Computed values

| Compound | Case | Method | Remark | log10(net TOF / s⁻¹) at 150 °C, without competing reactions | log10(net TOF / s⁻¹) at 250 °C, without competing reactions | log10(net TOF / s⁻¹) at 350 °C, without competing reactions | log10(net TOF / s⁻¹) at 450 °C, without competing reactions |
|---|---|---|---|---|---|---|---|
| methylated amorphous SiO2 (a model of SiOCH), with 2.8 Si-CH3 and 1.4 OH per nm² | reaction Ru(tmm)(CO)3 → Ru(tmm)(CO)2* + CO (Ru(tmm)(CO)3 = tricarbonyl(trimethylenemethane)ruthenium), 1.45 nm² cell, gas at 10 Pa | transition-state theory on ωB97M-V//r2SCAN+rVV10 | r2SCAN+rVV10 missed its lab check on sticking probabilities; one patch of a glass that a learned potential made; the slab may have a lower form; with estimated vibrations | -14.6 | -11.9 | -10.1 | -8.7 |